[r2SCAN with HSE06 band edges] Suzuki-type CdNa6Cl8, Na vacancy defect (VNa), in the growth that favours it most (remark: further charges may be stable): ΔHf (EF = E_VBM + Eg/2) = 0.50 eV
[r2SCAN+rVV10 with HSE06 band edges] β-HgS, P substituting for S (PS), in the growth that favours it most (remark: further charges may be stable): ΔHf (EF = E_VBM + Eg/2) = 1.26 eV
[r2SCAN+rVV10 with HSE06 band edges] GaSr2SiP (P2_1/m), Sr vacancy defect (VSr), site 2e at 0.18 0.25 0.4, in the growth that favours it most (remark: further charges may be stable): ΔHf (EF = E_VBM + Eg/2) = 2.96 eV
[r2SCAN with HSE06 band edges] α-KHF2 (I4/mcm), F vacancy, in the growth that favours it most: ΔHf (EF = E_VBM + Eg/2) = 0.71 eV
[r2SCAN with HSE06 band edges] ZnCa2N2 (I4/mmm), C substituting for N (CN), in the growth that favours it most: ΔHf (EF = E_VBM + Eg/2) = 2.70 eV
[r2SCAN+rVV10 with HSE06 band edges] ordered CdTe0.25Se0.75 (R3m), Te on the Se site (TeSe), site 3a at 0 0 0.06, in the growth that favours it most: ΔHf (EF = E_VBM + Eg/2) = 0.02 eV
[r2SCAN with HSE06 band edges] MgCu2O4 (I4_1/a), O vacancy defect (VO), in equilibrium with the phases into which the crystal would decompose (remark: further charges may be stable): ΔHf (EF = E_VBM + Eg/2) = 1.51 eV
[r2SCAN+rVV10 with HSE06 band edges] Nb3TeI7 (P3m1), Br substituting for I (BrI), site 3d at 0.83 0.17 0.74, in equilibrium with the phases into which the crystal would decompose: ΔHf (EF = E_VBM + Eg/2) = 0.02 eV